Simulation summary

[PET-MAD-S 1.6 (machine-learned potential)] monoclinic Mo₃Ti₄ in No. 8, (010) facet, film 7.9 angstroms in thickness: E_surf = 2.65 J m⁻²
[r2SCAN+D3(BJ)] orthorhombic SnVS₄ in No. 31, 2D sheet, 1L: cleavage energy = 0.35 J m⁻²
[DFT (PBEsol)] cubic Cr₄WHf in No. 216, neutral vacant tungsten site, 24-atom supercell, referenced to the pure elements: E_form = 4.44 eV
[DFT (PBEsol)] monoclinic Sn₆Au₃Pd in No. 14, (001) facet, film 14.4 angstroms in thickness (remark: doubtful: the cells may differ in a second way, such as a distortion that only some of them made, so their differences needn't come from the stated change): E_surf = 0.83 J m⁻²